Calculated properties

am-HfO₂ with a surface F concentration of 6.7 at./nm², Cl atom (in Cl3Si; bonded to Si; one of 3 alike) of reacted SiCl4 (split into Cl3Si (on O) and Cl (on Hf)), coverage 0.84 per nm² by HSE06 ΔSCF on r2SCAN+rVV10 geometries (remark: not checked against measurements; one small patch, and a learned potential made the glass; the surface is metastable, as it has a lower form; other products may be lower) → chemical shift ΔE_b of the chlorine 2p3/2 binding energy relative to chlorine bonded to silicon in SiCl₄ vapour -1.07 eV